MgO (Fm$\bar{3}$m, #225), vacancy-mediated N diffusion on the O sublattice, path: the lowest for long-range travel, charge +1 by r2SCAN meta-GGA (remark: a rival form or path lies close; not checked against measurements) -> lowest eigenvalue of the saddle-point elastic dipole tensor relative to the orientation-averaged ground state (positive for lattice expansion) -7.5 eV, second-largest eigenvalue of the migration dipole tensor P$_{sad}$ − ⟨P$_{gs}$⟩, ground state averaged over its orientations, positive sign for dilation -0.3 eV, maximum eigenvalue of the elastic dipole difference P$_{saddle}$ − ⟨P$_{gs}$⟩, with ⟨ ⟩ the average over orientations (positive = expansive) 18.3 eV
zincblende Si$_{0.5}$Ge$_{0.5}$ (F$\bar{4}$3m, #216), N$_{i}$ diffusion, an ordered alloy, path: the lowest for long-range travel, charge -1 by HSE06 hybrid DFT (remark: not checked against measurements) -> lowest eigenvalue of the saddle-point elastic dipole tensor relative to the orientation-averaged ground state (positive for lattice expansion) -14.0 eV, second-largest eigenvalue of the migration dipole tensor P$_{sad}$ − ⟨P$_{gs}$⟩, ground state averaged over its orientations, positive sign for dilation 0.6 eV, maximum eigenvalue of the elastic dipole difference P$_{saddle}$ − ⟨P$_{gs}$⟩, with ⟨ ⟩ the average over orientations (positive = expansive) 11.6 eV
monoclinic ZrO2 (P21/c), As migration by the interstitial mechanism, path: the lowest for long-range travel within one plane, charge -1 by r2SCAN meta-GGA (remark: not checked against measurements) -> lowest eigenvalue of the saddle-point elastic dipole tensor relative to the orientation-averaged ground state (positive for lattice expansion) 3.8 eV, second-largest eigenvalue of the migration dipole tensor P$_{sad}$ − ⟨P$_{gs}$⟩, ground state averaged over its orientations, positive sign for dilation 14.1 eV, maximum eigenvalue of the elastic dipole difference P$_{saddle}$ − ⟨P$_{gs}$⟩, with ⟨ ⟩ the average over orientations (positive = expansive) 31.3 eV
wurtzite ZnO (P63mc), K migration by the interstitial mechanism, path: the lowest for long-range travel within one plane, charge +1 by HSE06 hybrid DFT (remark: a rival form or path lies close; not checked against measurements) -> lowest eigenvalue of the saddle-point elastic dipole tensor relative to the orientation-averaged ground state (positive for lattice expansion) 1.7 eV, second-largest eigenvalue of the migration dipole tensor P$_{sad}$ − ⟨P$_{gs}$⟩, ground state averaged over its orientations, positive sign for dilation 5.3 eV, maximum eigenvalue of the elastic dipole difference P$_{saddle}$ − ⟨P$_{gs}$⟩, with ⟨ ⟩ the average over orientations (positive = expansive) 6.1 eV
Mo (Im$\bar{3}$m, #229), vacancy-mediated Ti diffusion on the Mo sublattice, path: the lowest for long-range travel by DFT (PBEsol) (remark: a rival form or path lies close; this method missed its lab check) -> lowest eigenvalue of the saddle-point elastic dipole tensor relative to the orientation-averaged ground state (positive for lattice expansion) -4.3 eV, second-largest eigenvalue of the migration dipole tensor P$_{sad}$ − ⟨P$_{gs}$⟩, ground state averaged over its orientations, positive sign for dilation 3.0 eV, maximum eigenvalue of the elastic dipole difference P$_{saddle}$ − ⟨P$_{gs}$⟩, with ⟨ ⟩ the average over orientations (positive = expansive) 3.0 eV
diamond cubic Si (Fd-3m), Ca migration by the interstitial mechanism, path: the lowest for long-range travel, charge +2 by HSE06 hybrid DFT (remark: the same calculation in r2SCAN missed its lab check) -> lowest eigenvalue of the saddle-point elastic dipole tensor relative to the orientation-averaged ground state (positive for lattice expansion) -9.4 eV, second-largest eigenvalue of the migration dipole tensor P$_{sad}$ − ⟨P$_{gs}$⟩, ground state averaged over its orientations, positive sign for dilation 8.0 eV, maximum eigenvalue of the elastic dipole difference P$_{saddle}$ − ⟨P$_{gs}$⟩, with ⟨ ⟩ the average over orientations (positive = expansive) 8.0 eV
bixbyite In$_2$O$_3$ (Ia$\bar{3}$, #206), C$_{i}$ diffusion, path: the lowest for long-range travel, charge +4 by r2SCAN meta-GGA (remark: a rival form or path lies close; not checked against measurements) -> lowest eigenvalue of the saddle-point elastic dipole tensor relative to the orientation-averaged ground state (positive for lattice expansion) -9.3 eV, second-largest eigenvalue of the migration dipole tensor P$_{sad}$ − ⟨P$_{gs}$⟩, ground state averaged over its orientations, positive sign for dilation 1.4 eV, maximum eigenvalue of the elastic dipole difference P$_{saddle}$ − ⟨P$_{gs}$⟩, with ⟨ ⟩ the average over orientations (positive = expansive) 4.2 eV
theta-Al$_2$O$_3$, vacancy-mediated N diffusion on the O sublattice, path: the lowest for long-range travel along one line, charge +1 by DFT (PBEsol) (remark: a rival form or path lies close; not checked against measurements) -> lowest eigenvalue of the saddle-point elastic dipole tensor relative to the orientation-averaged ground state (positive for lattice expansion) -21.1 eV, second-largest eigenvalue of the migration dipole tensor P$_{sad}$ − ⟨P$_{gs}$⟩, ground state averaged over its orientations, positive sign for dilation 7.1 eV, maximum eigenvalue of the elastic dipole difference P$_{saddle}$ − ⟨P$_{gs}$⟩, with ⟨ ⟩ the average over orientations (positive = expansive) 10.8 eV
m-HfO$_2$, Fe$_{i}$ diffusion, path: the lowest for long-range travel, charge +3 by HSE06 hybrid DFT (remark: a change of spin could lower the barrier; a rival form or path lies close; the supercell may bias an open shell's anisotropy; not checked against measurements) -> lowest eigenvalue of the saddle-point elastic dipole tensor relative to the orientation-averaged ground state (positive for lattice expansion) 0.8 eV, second-largest eigenvalue of the migration dipole tensor P$_{sad}$ − ⟨P$_{gs}$⟩, ground state averaged over its orientations, positive sign for dilation 8.9 eV, maximum eigenvalue of the elastic dipole difference P$_{saddle}$ − ⟨P$_{gs}$⟩, with ⟨ ⟩ the average over orientations (positive = expansive) 20.1 eV
cubic Sc2O3 (Ia-3), B migration by the vacancy mechanism, path: the lowest for long-range travel, on Sc's site, paired with a vacancy of Sc, charge -3 by DFT (PBEsol) (remark: a rival form or path lies close; not checked against measurements) -> lowest eigenvalue of the saddle-point elastic dipole tensor relative to the orientation-averaged ground state (positive for lattice expansion) -9.2 eV, second-largest eigenvalue of the migration dipole tensor P$_{sad}$ − ⟨P$_{gs}$⟩, ground state averaged over its orientations, positive sign for dilation -3.7 eV, maximum eigenvalue of the elastic dipole difference P$_{saddle}$ − ⟨P$_{gs}$⟩, with ⟨ ⟩ the average over orientations (positive = expansive) 9.8 eV
β-Si$_3$N$_4$, O$_{i}$ diffusion, path: the lowest for long-range travel along one line, charge 0 by HSE06 hybrid DFT (remark: not checked against measurements) -> lowest eigenvalue of the saddle-point elastic dipole tensor relative to the orientation-averaged ground state (positive for lattice expansion) -3.4 eV, second-largest eigenvalue of the migration dipole tensor P$_{sad}$ − ⟨P$_{gs}$⟩, ground state averaged over its orientations, positive sign for dilation 4.3 eV, maximum eigenvalue of the elastic dipole difference P$_{saddle}$ − ⟨P$_{gs}$⟩, with ⟨ ⟩ the average over orientations (positive = expansive) 8.1 eV
3C-SiC, Ru$_{i}$ diffusion, path: the lowest for long-range travel, charge +2 by HSE06 hybrid DFT (remark: a rival form or path lies close; not checked against measurements) -> lowest eigenvalue of the saddle-point elastic dipole tensor relative to the orientation-averaged ground state (positive for lattice expansion) -3.6 eV, second-largest eigenvalue of the migration dipole tensor P$_{sad}$ − ⟨P$_{gs}$⟩, ground state averaged over its orientations, positive sign for dilation 3.7 eV, maximum eigenvalue of the elastic dipole difference P$_{saddle}$ − ⟨P$_{gs}$⟩, with ⟨ ⟩ the average over orientations (positive = expansive) 12.4 eV
ordered Hf$_{0.5}$Zr$_{0.5}$O$_2$ (Pc, #7), Fe$_{i}$ diffusion, an ordered alloy, path: the lowest for long-range travel along one line, charge +3 by HSE06 hybrid DFT (remark: a change of spin could lower the barrier; a rival form or path lies close; the supercell may bias an open shell's anisotropy; not checked against measurements) -> lowest eigenvalue of the saddle-point elastic dipole tensor relative to the orientation-averaged ground state (positive for lattice expansion) -18.9 eV, second-largest eigenvalue of the migration dipole tensor P$_{sad}$ − ⟨P$_{gs}$⟩, ground state averaged over its orientations, positive sign for dilation -5.2 eV, maximum eigenvalue of the elastic dipole difference P$_{saddle}$ − ⟨P$_{gs}$⟩, with ⟨ ⟩ the average over orientations (positive = expansive) 16.2 eV
fcc Cu, He$_{i}$ diffusion, path: the lowest for long-range travel by DFT (PBEsol) (remark: this method missed its lab check) -> lowest eigenvalue of the saddle-point elastic dipole tensor relative to the orientation-averaged ground state (positive for lattice expansion) -2.0 eV, second-largest eigenvalue of the migration dipole tensor P$_{sad}$ − ⟨P$_{gs}$⟩, ground state averaged over its orientations, positive sign for dilation 0.7 eV, maximum eigenvalue of the elastic dipole difference P$_{saddle}$ − ⟨P$_{gs}$⟩, with ⟨ ⟩ the average over orientations (positive = expansive) 0.7 eV
monoclinic Ga$_2$O$_3$, vacancy-mediated Sc diffusion on the Ga sublattice, path: the lowest for long-range travel along one line, charge -3 by HSE06 hybrid DFT (remark: depends on the cell's size; a rival form or path lies close; not checked against measurements) -> lowest eigenvalue of the saddle-point elastic dipole tensor relative to the orientation-averaged ground state (positive for lattice expansion) -2.4 eV, second-largest eigenvalue of the migration dipole tensor P$_{sad}$ − ⟨P$_{gs}$⟩, ground state averaged over its orientations, positive sign for dilation 4.2 eV, maximum eigenvalue of the elastic dipole difference P$_{saddle}$ − ⟨P$_{gs}$⟩, with ⟨ ⟩ the average over orientations (positive = expansive) 17.5 eV
rutile GeO$_2$ (P4$_2$/mnm, #136), As$_{i}$ diffusion, path: the lowest for long-range travel along one line, charge +3 by HSE06 hybrid DFT (remark: a rival form or path lies close; not checked against measurements) -> lowest eigenvalue of the saddle-point elastic dipole tensor relative to the orientation-averaged ground state (positive for lattice expansion) -19.9 eV, second-largest eigenvalue of the migration dipole tensor P$_{sad}$ − ⟨P$_{gs}$⟩, ground state averaged over its orientations, positive sign for dilation 1.0 eV, maximum eigenvalue of the elastic dipole difference P$_{saddle}$ − ⟨P$_{gs}$⟩, with ⟨ ⟩ the average over orientations (positive = expansive) 17.4 eV
alpha-Ge, Cr$_{i}$ diffusion, path: the lowest for long-range travel, charge +1 by HSE06 hybrid DFT (remark: the same calculation in r2SCAN missed its lab check) -> lowest eigenvalue of the saddle-point elastic dipole tensor relative to the orientation-averaged ground state (positive for lattice expansion) 0.1 eV, second-largest eigenvalue of the migration dipole tensor P$_{sad}$ − ⟨P$_{gs}$⟩, ground state averaged over its orientations, positive sign for dilation 3.4 eV, maximum eigenvalue of the elastic dipole difference P$_{saddle}$ − ⟨P$_{gs}$⟩, with ⟨ ⟩ the average over orientations (positive = expansive) 3.4 eV
wurtzite GaN (P63mc), Al migration by the interstitial mechanism, path: the lowest for long-range travel within one plane, charge +3 by r2SCAN meta-GGA (remark: not checked against measurements) -> lowest eigenvalue of the saddle-point elastic dipole tensor relative to the orientation-averaged ground state (positive for lattice expansion) 2.7 eV, second-largest eigenvalue of the migration dipole tensor P$_{sad}$ − ⟨P$_{gs}$⟩, ground state averaged over its orientations, positive sign for dilation 6.6 eV, maximum eigenvalue of the elastic dipole difference P$_{saddle}$ − ⟨P$_{gs}$⟩, with ⟨ ⟩ the average over orientations (positive = expansive) 14.2 eV
bcc Nb, vacancy-mediated Mo diffusion on the Nb sublattice, path: the lowest for long-range travel by RPBE (remark: a rival form or path lies close; an unconfirmed saddle; the same calculation in PBEsol missed its lab check) -> lowest eigenvalue of the saddle-point elastic dipole tensor relative to the orientation-averaged ground state (positive for lattice expansion) -3.3 eV, second-largest eigenvalue of the migration dipole tensor P$_{sad}$ − ⟨P$_{gs}$⟩, ground state averaged over its orientations, positive sign for dilation 2.4 eV, maximum eigenvalue of the elastic dipole difference P$_{saddle}$ − ⟨P$_{gs}$⟩, with ⟨ ⟩ the average over orientations (positive = expansive) 2.4 eV
c-BN, W$_{i}$ diffusion, path: the lowest for long-range travel, charge +2 by HSE06 hybrid DFT (remark: a rival form or path lies close; not checked against measurements) -> lowest eigenvalue of the saddle-point elastic dipole tensor relative to the orientation-averaged ground state (positive for lattice expansion) -11.3 eV, second-largest eigenvalue of the migration dipole tensor P$_{sad}$ − ⟨P$_{gs}$⟩, ground state averaged over its orientations, positive sign for dilation -7.6 eV, maximum eigenvalue of the elastic dipole difference P$_{saddle}$ − ⟨P$_{gs}$⟩, with ⟨ ⟩ the average over orientations (positive = expansive) 3.4 eV
zincblende InP, vacancy-mediated Ge diffusion on the In sublattice, path: the lowest for long-range travel, charge -2 by DD-r2SCAN (remark: the same calculation in r2SCAN missed its lab check) -> lowest eigenvalue of the saddle-point elastic dipole tensor relative to the orientation-averaged ground state (positive for lattice expansion) -3.8 eV, second-largest eigenvalue of the migration dipole tensor P$_{sad}$ − ⟨P$_{gs}$⟩, ground state averaged over its orientations, positive sign for dilation -2.4 eV, maximum eigenvalue of the elastic dipole difference P$_{saddle}$ − ⟨P$_{gs}$⟩, with ⟨ ⟩ the average over orientations (positive = expansive) 5.2 eV